RuPtNiAl3 (space group P4mm, No. 99) by HSE → density of states within about 0.4 eV of the Fermi energy 0.212 states/eV per atom
TiTaPt2Al4 (space group Pmm2), neutral C interstitial, 32-atom cell by r²SCAN+SOC → density of states within about 0.4 eV of the Fermi energy 0.518 states/eV per atom
ZrTi3N4 (space group Pmmm) by vdW-DF2 → density of states within about 0.4 eV of the Fermi energy 0.437 states/eV per atom
NpSn3 (space group P4/mmm, No. 123), calcium substitutional on neptunium, 1 out of 8 by SOGGA11 → density of states within about 0.4 eV of the Fermi energy 1.535 states/eV per atom, spin polarisation near the Fermi level 11.27 %, cell spin magnetic moment 4.033 Bohr magnetons, highest spin magnetic moment among all atomic sites 3.698 Bohr magnetons